First-principles data

Pd5B2 (100) on top of Nb2O5 (100); r²SCAN+rVV10 (remark: this method failed a lab check: work of separation); interface separation energy: 1.83 J/m²
ZnSnP2 (100) on top of InVO4 (011); r²SCAN+rVV10; interface separation energy: 1.09 J/m²; minimum atom–atom distance between film and substrate: 1.96 Å; interface dipole: -0.81 eV